DFT results

La2AsTe in No. 59
functional: PET-OMAD-S (machine-learned potential)
V/N: 30.8 Å³/atom

beta-indium monoselenide in No. 194, cobalt atom occupying a selenium lattice site, 6.25% Co-doped
functional: PBEsol+DMFT
max. long-lived d moment (PM state): 1.871 Bohr magnetons
largest equal-time local magnetic moment of any d shell: 2.017 Bohr magnetons

In2Ga2S3Te in No. 6, mercury atom occupying an indium lattice site (6-fold site), 1/8 substitution
functional: r2SCAN+rVV10
remark: doubtful: it relaxed to a cell whose proportions differ from the given one's by over 8%
ΔE_sub: 1.02 eV

ordered Mg0.2Cd0.8S (100) surface in No. 119, d_slab = 4.1 Å
functional: DFT (r2SCAN)
surface formation energy: 0.43 J m⁻²

alpha-vanadium pentoxide (100) surface, d_slab = 8.8 Å
functional: vdW-DF3-opt2
E_vac − E_VBM: 7.40 eV

BaMgZnGa2 in I-4m2
functional: DFT (PBEsol)
N(E) within ~0.2 eV of EF: 0.445 states/eV per atom

Nb3Ru4Cu (100) surface in No. 139, d_slab = 11.0 Å
functional: N12
electron work function: 4.19 eV

Zr2CuSi4 (001) surface in No. 63, d_slab = 7.3 Å
functional: DFT (LDA)
N(E) within ~0.2 eV of EF: 0.452 states/eV per atom

scandium aluminate perovskite, lutetium atom occupying a scandium lattice site, 25% Lu-doped
functional: AM05
calculated widest band gap in the vicinity of the Fermi level: 4.543 eV
calculated electronic gap between occupied and empty levels: 4.543 eV

GaAl2As3 (10-10) surface in No. 186, d_slab = 10.4 Å
functional: GW (G0W0 from r2SCAN)
calculated electronic band gap: 2.21 eV

Nb2W5 in No. 166
functional: DFT (r2SCAN)
V/N: 16.4 Å³/atom

CoCu7 (010) surface in No. 11, d_slab = 3.7 Å
functional: HSEsol
remark: doubtful
electron work function: 4.28 eV

barium azide (010) surface in No. 11, d_slab = 4.3 Å
functional: hybrid DFT (HSE06)
calculated electronic band gap: 4.78 eV

Ru5Si3 in No. 55, iron atom occupying a ruthenium lattice site (next to 7 Ru and 6 Si), 1/20 substitution
functional: AM05
remark: doubtful: it includes the strain energy of another functional's geometry
ΔE_sub: 0.43 eV

Fe2Rh6B (111) surface in No. 225, d_slab = 13.4 Å
functional: PBEsol+DMFT
max. long-lived d moment (PM state): 2.973 Bohr magnetons
largest equal-time local magnetic moment of any d shell: 3.101 Bohr magnetons

HfTi4W in No. 65
functional: DFT (PBEsol)
formation energy from the elements: 0.05 eV atom⁻¹

Ti2NbAl9 in No. 12, tin atom occupying an aluminum lattice site (site 2 of 5), 1/27 substitution
functional: rev-vdW-DF2
N(E) within ~0.4 eV of EF: 0.340 states/eV per atom

HfTi2N2 (100) surface in No. 71, d_slab = 4.6 Å
functional: MACE-MPA-0 (machine-learned potential)
surface formation energy: 2.53 J m⁻²

Li2TlAsSeS3 in No. 8
functional: MS-PBEl
hole effective mass (harmonic mean over directions): 0.525 m0
energy of mixing ΔE_mix (reference states: Li2TlAsS4 and Li2TlAsSe4, both in space group I-42m): 0.905 meV per atom

HfCu2Al (10-10) surface in No. 194, d_slab = 7.2 Å
functional: rev-vdW-DF2
calculated electronic band gap: 0.00 eV

Cr4GeSe8 in No. 216, neutral selenium-on-chromium antisite, periodic cell with 26 atoms
functional: DFT (PBEsol)
N(E) within ~0.4 eV of EF: 0.295 states/eV per atom
spin polarization near the Fermi level: 46.68 %
total spin moment ms of the cell: 19.66 Bohr magnetons
largest local spin magnetic moment μ_spin: 2.750 Bohr magnetons

cubic perovskite strontium ferrate(IV), antimony atom occupying an iron lattice site, 1/7 substitution
functional: DFT (r2SCAN)
remark: doubtful
ΔE_sub: -0.57 eV

Sc5PdGa4 (110) surface in No. 123, d_slab = 4.7 Å
functional: BEEF-vdW
electron work function: 3.87 eV

ordered Ga2Se1.5Te1.5 (010) surface in No. 8, d_slab = 8.1 Å
functional: rMS-RPBEl
calculated electronic band gap: 1.79 eV